When InGaScAlO6 (#8) is calculated with MACE-MPA-0 (machine-learned potential) (remark: doubtful: the cell and its end members may not have kept one structure), the formation energy referenced to the Cm phases of InGaAl2O6 and InGaSc2O6 is 48.19 meV atom⁻¹.